{"compound": "hexagonal GaN", "system": "Zr_Ga, charge state +1", "method": "r²SCAN", "remark": "such values missed their lab check", "average initial-state N 1s core-level shift (CLS, binding-energy scale) from pristine bulk for 3 atoms in the shell 2.1 Å from the defect center, lower in value of the shell's 2 environments [eV]": 0.32, "initial-state chemical shift of the nitrogen 1s binding energy, referenced to the perfect lattice, for the atom with the higher value of 2 distinct kinds lying 2.1 Å from the centre of the defect [eV]": 0.40, "initial-state ΔBE(N 1s) vs. defect-free crystal (single atom at r = 3.1 Å from defect center) [eV]": 0.58}
{"compound": "β-Si3N4", "space_group": "P63/m", "system": "C on Si's site next to Mg on Si's site, charge -2", "method": "r²SCAN", "remark": "such values missed their lab check", "N 1s binding energy shift from the defect-free crystal in the initial-state approximation, for one atom 2.8 Å from the defect centre (lower value of 2 site types at this distance) [eV]": -2.76, "initial-state chemical shift of the nitrogen 1s binding energy, referenced to the perfect lattice, for the atom with the higher value of 2 distinct kinds lying 2.8 Å from the centre of the defect [eV]": 0.32, "initial-state ΔBE(N 1s) vs. defect-free crystal (single atom at r = 3.3 Å from defect center) [eV]": -2.53, "initial-state ΔBE(N 1s) vs. defect-free crystal (single atom at r = 3.5 Å from defect center) [eV]": -0.89, "initial-state Si 2p core-level shift (CLS) in binding energy vs. pristine bulk, mean over 2 atoms 3.5 Å from the defect centre [eV]": -1.77, "average initial-state Si 2p core-level shift (CLS, binding-energy scale) from pristine bulk for 2 atoms in the shell 3.7 Å from the defect center, lower in value of the shell's 2 environments [eV]": -1.54}